DFT results

Crystal; Symmetry; System; Method; Result
In6NPAs4; C2, no. 5; -; r2SCAN; "lattice parameter a 5.897 Å; b-axis length 17.53 Å; unit-cell parameter c 5.899 Å"
Al4InAs2Sb3; Cm, no. 8; -; HSE06; "lattice parameter a 14.12 Å; b-axis length 4.276 Å; unit-cell parameter c 10.48 Å; calculated density 4.450 g/cm^3; mean distance to the closest neighbouring atom 2.567 Å; angle β between the conventional lattice vectors a and c 119.4 °"
Ir5Rh4; I4/mmm; -; r2SCAN; "lattice parameter a 8.107 Å; unit-cell parameter c 3.826 Å; calculated density 18.13 g/cm^3; mean distance to the closest neighbouring atom 2.686 Å; shortest interatomic contact 2.675 Å"
Bi2Sn3PdSr3; P31m, no. 157; -; r2SCAN; "lattice parameter a 8.261 Å; unit-cell parameter c 4.605 Å"
Ti3Pd5; P4/mmm; As substituting for Ti (next to 10 Pd and 4 Ti), 8.33% As; r2SCAN; "lattice parameter a 3.270 Å; unit-cell parameter c 11.52 Å; average bond length at the dopant site (14 nearest neighbors) 2.905 Å; change in cell volume per atom -0.070 %"
Hf2Ge; I4/mcm, no. 140; substitutional Cu on the Ge site, 1-in-8 replacement; r2SCAN; "lattice parameter a 6.603 Å; unit-cell parameter c 5.270 Å; average bond length at the dopant site (10 nearest neighbors) 2.764 Å; change in cell volume per atom -0.241 %"
CuCo; R-3m, no. 166; substitutional Au on the Cu site (next to 3 Co and 9 Cu), 25% Au substitution; r2SCAN; "lattice parameter a 2.592 Å; unit-cell parameter c 50.09 Å; average bond length at the dopant site (12 nearest neighbors) 2.693 Å; change in cell volume per atom 9.245 %"
Nb2AsP; C2; C substituting for As (site 1 of 3), 25% C; r2SCAN; "lattice parameter a 10.53 Å; b-axis length 11.49 Å; unit-cell parameter c 4.746 Å; average bond length at the dopant site (6 nearest neighbors) 2.438 Å; change in cell volume per atom -4.075 %"
Au12In3Bi; Amm2; -; r2SCAN; "lattice parameter a 4.715 Å; b-axis length 12.47 Å; unit-cell parameter c 10.37 Å"
Cu4PtNb; F-43m, no. 216; -; r2SCAN; lattice parameter a 6.756 Å
Ti4Ni4Ge3Si; Pm; Fe substituting for Ni (site 1 of 4), 1 in 8; r2SCAN; "lattice parameter a 6.211 Å; b-axis length 3.705 Å; unit-cell parameter c 7.086 Å; average bond length at the dopant site (12 nearest neighbors) 2.663 Å; change in cell volume per atom 0.476 %"
HfCu2S2Se; P-1, no. 2; substitutional As on the Se site, 1-in-4 replacement; r2SCAN; "lattice parameter a 3.758 Å; b-axis length 6.703 Å; unit-cell parameter c 9.639 Å; average bond length at the dopant site (6 nearest neighbors) 2.624 Å; change in cell volume per atom -0.900 %"
ordered Ta0.5Nb0.5Mo3; P4/mmm, no. 123; substitutional Cr on the Nb site, 1-in-4 replacement; r2SCAN; "lattice parameter a 4.484 Å; unit-cell parameter c 6.342 Å; average bond length at the dopant site (8 nearest neighbors) 2.700 Å; change in cell volume per atom -1.128 %"
Nb3TiS6; P6322, no. 182; substitutional N on the S site, 1-in-24 replacement; r2SCAN; "lattice parameter a 5.773 Å; unit-cell parameter c 12.40 Å; average bond length at the dopant site (4 nearest neighbors) 2.119 Å"
Ga3B3NAs5; P2, no. 3; -; r2SCAN; "lattice parameter a 5.012 Å; b-axis length 5.202 Å; unit-cell parameter c 7.760 Å"
Ru3ZrC; Pm-3m, no. 221; substitutional Mo on the Zr site, 1-in-8 replacement; r2SCAN; "lattice parameter a 4.064 Å; average bond length at the dopant site (12 nearest neighbors) 2.795 Å; change in cell volume per atom -0.606 %"
AlNb2C MAX phase; -; substitutional Bi on the Nb site, 1-in-16 replacement; r2SCAN; "lattice parameter a 3.124 Å; unit-cell parameter c 14.18 Å; average bond length at the dopant site (3 nearest neighbors) 2.724 Å; change in cell volume per atom 2.890 %"
W; Pm-3n, no. 223; substitutional Sn impurity (14-fold site), 1-in-32 replacement; r2SCAN; "lattice parameter a 5.065 Å; average bond length at the dopant site (14 nearest neighbors) 2.969 Å; change in cell volume per atom 0.657 %"
Al2CuPt2; P4/mbm, no. 127; substitutional Fe on the Pt site, 1-in-12 replacement; r2SCAN; "lattice parameter a 7.204 Å; unit-cell parameter c 2.811 Å; average bond length at the dopant site (11 nearest neighbors) 2.584 Å; change in cell volume per atom -1.245 %"
Ga6InAs3Sb4; Imm2, no. 44; -; r2SCAN; "lattice parameter a 4.241 Å; b-axis length 4.243 Å; unit-cell parameter c 41.95 Å"
TiAsS4; P2/m, no. 10; -; r²SCAN+D3(BJ); "lattice parameter a 5.736 Å; b-axis length 3.403 Å; unit-cell parameter c 6.095 Å; calculated density 3.504 g/cm^3; mean distance to the closest neighbouring atom 2.427 Å; angle β between the conventional lattice vectors a and c 90.53 °"
Pt3Co7Fe4; P4mm, no. 99; -; PBEsol; "lattice parameter a 2.760 Å; unit-cell parameter c 21.70 Å"
La2MnRh3Sb4; C222; Pd substituting for Rh (5-fold site), 1 in 9; r2SCAN; "lattice parameter a 6.445 Å; b-axis length 6.461 Å; unit-cell parameter c 10.73 Å; average bond length at the dopant site (5 nearest neighbors) 2.681 Å; change in cell volume per atom 0.461 %"
VZr4CN4; P1, no. 1; -; r2SCAN; "lattice parameter a 3.208 Å; b-axis length 3.208 Å; unit-cell parameter c 13.06 Å"